Crystal & Symmetry & Method & Result \\
\hline
CoMoSeO$_{6}$ & P2$_{1}$2$_{1}$2, #18 & r2SCAN+U+rVV10 shifted to the HSE06 gap & refractive index n$_{a}$ at 589 nm 2.31; refractive index at 589 nm for light polarized along b 2.39; RI at 589 nm (along c) 2.14 \\
Y2TaRuSi2 & P-4m2 & DFT-r2SCAN & n(Y 4d) per atom summed over filled states 2.1; barycentre of the filled part of the Y 4d band referenced to the Fermi energy -2.06 eV; n(Ta 5d) per atom summed over filled states 3.9; barycentre of the filled part of the Ta 5d band referenced to the Fermi energy -2.73 eV; n(Ru 4d) per atom summed over filled states 7.3; barycentre of the filled part of the Ru 4d band referenced to the Fermi energy -2.68 eV \\